DFT results

r²SCAN+rVV10 gives GaSiSb (R-3m, No. 166) a density of 4.76 g/cm³, an energy above competing phases of 157 meV/atom, a cohesive energy of 3.53 eV/atom and a states at Fermi level of 0.02 per eV per atom.